Computed values

Fe2WO6 (Pbcn), (131) surface by r2SCAN+U+rVV10 -> surface energy 1.22 J/m2
CrB-type NbB(010) surface by r2SCAN+rVV10 -> work function 4.06 eV; vs observed: NbB (Cmcm): work function = 3.58 eV (extrapolated to 0 K from linear high-temperature dependence)
RbWCl6 (C2/c) by DFT (r2SCAN) -> shear modulus 6 GPa, Young's modulus 15 GPa
SrHf7O15 (P-1) by DFT (r2SCAN) -> net magnetic moment 0.00 μB/atom
Ta5B2P (I4/mcm) by DFT (r2SCAN) -> density 14.58 g/cm³, energy above competing phases -47 meV/atom, cohesive energy 7.77 eV/atom, states at Fermi level 0.17 per eV per atom
Sn3Se4(110) surface (Pbam) by DFT (r2SCAN) -> ionization energy 5.21 eV
Tb6FeBi2 (P-62m) by DFT (r2SCAN) -> density 9.28 g/cm³, energy above competing phases 11 meV/atom, states at Fermi level 0.59 per eV per atom
TeSe (P1), interstitial As by r2SCAN+rVV10, against HSE06's band edges -> defect's donor level, below the conduction-band bottom 0.62 eV, defect's acceptor level, above the valence-band top 0.39 eV, defect's deepest level, from the nearer band edge 0.39 eV
Sn2Be2As3P (C2) by r2SCAN+rVV10 -> shear modulus 49 GPa, Young's modulus 120 GPa
ZrHfSeS5 (Pm) by hybrid DFT (HSE06) -> computed band gap 1.81 eV
SrRh4Bi12 (Im-3) by r2SCAN+rVV10 -> density 10.81 g/cm³, energy above competing phases 0 meV/atom, cohesive energy 3.57 eV/atom, states at Fermi level 0.45 per eV per atom
Mg3Y3N (Fd-3m), V_{N}^0 by DFT (r2SCAN) -> change of the net moment by a vacancy 0.00 μB